Calculated properties

- hexagonal Y2O2S [P-3m1]: phonons at Γ and the response to a field (r2SCAN+rVV10) static relative permittivity supplied to AMSET 12.9, effective PO phonon energy ħω_PO 60 meV
- tetragonal TmAgTe₂: r2SCAN meta-GGA lattice thermal conductivity along the most conductive direction at 300 K (BTE, r2SCAN) 1.12 W/(m K)